{"compound": "hcp copper", "method": "LDA+SOC", "average DOS within approximately ±0.2 eV of the Fermi level [states/eV per atom]": 0.326, "mean carrier speed at the Fermi energy [10⁵ m/s]": 9.934}
{"compound": "ZrTiAg", "space_group": "P4/nmm", "method": "EAM (force field)", "elastic constant C44 [GPa]": 57.48, "isotropic Poisson ratio (VRH)": 0.377, "polycrystalline longitudinal elastic wave velocity vl [km s⁻¹]": 4.447, "shear sound speed (polycrystalline) [km s⁻¹]": 1.975, "θD^el [K]": 245.7}